Calculated properties

Sn on Ga's site with added H near the interface of amorphous Al2O3 on β-Ga2O3(-201), distance into β-Ga$_{2}$O$_{3}$ from interface 1: 0.5 Å by TASK (remark: one site in one model; includes a wider rearrangement of the stack; the same calculation in HSE06 missed its lab check) => ε(+2/0) above the β-Ga$_{2}$O$_{3}$ valence band maximum 2.53 eV
an O vacancy near the interface of amorphous SiO2 on β-Ga2O3(010), 0.8 Å into the β-Ga2O3 from interface 1, at a site bonded to 2 Ga + 1 Si by r2SCAN (remark: one site in one model; a metastable level in HSE06; includes a wider rearrangement of the stack; the same calculation in HSE06 missed its lab check) => ε(+2/+1) above the β-Ga$_{2}$O$_{3}$ valence band maximum 2.19 eV